Task: estimate the r2SCAN+rVV10 result for the reaction O-SiHMe2* + H2O → O-SiMe2(OH)* + H2 (co-reactant's ligand exchange; following O-H* + SiH2Me2 → O-SiHMe2* + H2; the grafted Si is bonded to one O of the surface) on low-cristobalite SiO2(101) carrying 4.9 single (Q³) SiOH groups per 100 Å² (slab area 1.63 nm² per cell).
Answer: highest occupied level of the slab (before the step, relative to vacuum) -7.60 eV, lowest unoccupied level of the slab (before the step, relative to vacuum) -1.40 eV and change in the cell's outward dipole (at the transition state, from the surface before the step) 0.08 e Å

Q: What does HSE06 hybrid DFT give for Mn on Bi's site in rhombohedral Bi2Se3 [R-3m] (remark: a further charge may be stable; this method missed its lab check)?
A: The highest stable charge is 0.00 e and the lowest stable charge is -1 e.

Task: estimate the LAK on r2SCAN geometries result for an O atom (bonded to 2 Ga and 1 Zn; 3.79 Å from the defect) at an O vacancy (charge 0; the missing O was bonded to 2 Ga and 1 Zn; nearest metals Ga at 1.4 Å, Zn at 1.7 Å, Ga at 1.8 Å, Zn at 3.3 Å and Ga at 3.5 Å) in a-GaZnO (Ga:Zn = 2:1) (remark: such values missed their lab check; a learned potential made the glass).
Answer: quadrupole coupling C_Q of ¹⁷O 4.88 MHz

Task: estimate the RPBE on rescaled r2SCAN geometries result for a free-standing 1.21 nm thick (010) film of PdSi [Pnma] (7 atomic layers, 300 K, current along [001]) (remark: not checked against measurements).
Answer: ballistic conductance per width 5.69 G₀/nm, ballistic conductance per cross-sectional area 0.361 ×10¹⁵ S/m², ratio to the bulk's ballistic conductance per area 0.817 and ratio to the bulk's conductivity (at the same constant relaxation time) 0.512

Q: What does HISS give for Y-site Fe (FeY) in cubic Y2O3 [Ia-3, no. 206] (at the Y site with 6 O neighbors (average distance 2.28 Å), spin moment 4 μB in the +1 charge state and 5 μB in the 0 charge state) (remark: such values missed their lab check)?
A: The vertical emission energy if radiative (electron capture at charge +1) is 3.90 eV.

Q: What does TASK give for an O vacancy near the interface of SiO2 on the ±c polar faces of 4H-SiC (1.7 Å deep in a-SiO2 on C-face 4H-SiC (000-1), interface 2, 2 Si neighbours) (remark: one site in one model; involves a charge that breaks a bond of the interface's own; the same calculation in HSE06 missed its lab check)?
A: The effective correlation energy U (charge 0) is 1.54 eV and the effective correlation energy U (charge -1) is 1.59 eV.

Q: What does r2SCAN meta-GGA give for V_In at the In core of the full 60° dislocation in cubic InP [F-43m, no. 216] (Burgers vector 1/2⟨110⟩, line along ⟨110⟩, glide plane (111), core structure: glide set, with a 5/7 ring and a single period, one defect per 16.7 Å of line) (remark: this method missed its lab check in Si; includes the potential of a charged line, which depends on the cell; a neighbour fills the vacancy at the core or in the bulk)?
A: The binding energy to the dislocation (positive if they attract, Fermi level at mid-gap, charge -1 at the core and +1 in the bulk) is 2.13 eV and the binding energy to the dislocation (positive if they attract, charge +1) is 1.77 eV.

Task: estimate the rev-vdW-DF2 result for an ordered monolayer of the carboxylic acid C7H6O2 (R-COOH → RCOO* + ½ H2, R = phenyl) on pristine Re(0001) (3.81 × 10¹⁴ molecules/cm², 2 per cell) (remark: not checked against measurements).
Answer: work function of the uncoated surface 5.28 eV

Task: estimate the rev-vdW-DF2 result for the reaction HCl* → Cl* + H* on Ni-terminated δ-Ni2Si(100) (axes b < a < c) precovered with 2.9 PF3 per nm² (1.05 nm² cell) (remark: this method missed its lab check on clean surfaces' barriers; the clean surface's value is doubtful).
Answer: energy of the transition state less that on the clean surface, both relative to the gas 0.01 eV

Q: What does PBEsol on HSE06 geometries give for O-site S (SO) in beta-Ga2O3 [C2/m, no. 12] (charge +3, spin 1/2, on the O site with 3 Ga at a mean 1.91 Å, about C1 symmetry, nucleus: S with 1 O at 1.58 Å and 2 Ga at 2.36 to 2.51 Å, part of the defect and with the most spin) (remark: this charge is never the stable one)?
A: The quadrupole coupling eQVzz/h of ³³S is 38.1 MHz and the net spin on the atom (in its Voronoi cell) is 0.504 electrons.

Task: estimate the r2SCAN meta-GGA result for Zr on Sc's site next to a vacancy of O in cubic Sc2O3 [Ia-3] (charge -1, on the Sc site with 6 O at 2.08 to 2.16 Å, atom: Zr with 5 O at 2.08 to 2.29 Å, part of the defect) (remark: the vacancy's electrons may be shared out unevenly).
Answer: Bader charge of Zr (ground state) 1.22 e

Task: estimate the DD-RSH-CAM result for Ge on Se's site in MgZn7Se8 [F-43m] (an ordered alloy, on the 16e site with 4 Zn neighbours at a mean 2.47 Å) (remark: a further charge may be stable).
Answer: highest stable charge 4 e and lowest stable charge -2 e

Q: What does rev-vdW-DF2 give for the reaction MoO2Br2* → MoO2Br* + Br* on Mo(321) precovered with 7.2 CH3 per nm² (1.11 nm² cell) (remark: this method missed its lab check on clean surfaces' barriers; the layer rearranges into a higher form than its reference, and a lower one may exist; the search may have missed a lower arrangement of the layer; the clean surface's value is doubtful; further bonds break past the saddle)?
A: The energy of the transition state less that on the clean surface, both relative to the gas is 3.40 eV.

Task: estimate the r2SCAN meta-GGA result for diffusion of interstitial Al in α-quartz GeO2 (path: the lowest for long-range travel along one line, charge +3) (remark: a rival form or path lies close; not checked against measurements).
Answer: migration volume (positive if pressure raises the barrier) -2.3 Å³, slope of the migration barrier with tensile biaxial strain in the (001) plane -2 meV/%, slope of the migration barrier with tensile strain under uniaxial stress along [100] (minimum over orientations) -17 meV/% and slope of the migration barrier with tensile strain under uniaxial stress along [100] (maximum over orientations) 14 meV/%

Task: estimate the r2SCAN+rVV10 result for polar orthorhombic (Pca21) HfO2 with Mg on 6.25% of the cation sites and compensating vacancies on 3.12% of the O sites ((111) film at -2% biaxial strain, one quasi-random Hf30Mg2O62 cell, single domain, axis 1 the long one and 3 along the polarization as counted from fluorite) (remark: not checked against measurements).
Answer: elastic constant C44 85 GPa, elastic constant C55 90 GPa and elastic constant C66 114 GPa

Q: What does binary-encounter-Bethe (BEB) theory on G0W0 levels//ωB97X-D3(BJ) give for gaseous IrHCl (name: chlorohydridoiridium) (remark: not checked against measurements)?
A: The total electron-impact ionization cross section at 10 eV is 0.222 Å², the total electron-impact ionization cross section at 12 eV is 1.00 Å², the total electron-impact ionization cross section at 15 eV is 2.81 Å², the total electron-impact ionization cross section at 20 eV is 5.54 Å², the total electron-impact ionization cross section at 30 eV is 8.78 Å² and the total electron-impact ionization cross section at 50 eV is 11.0 Å².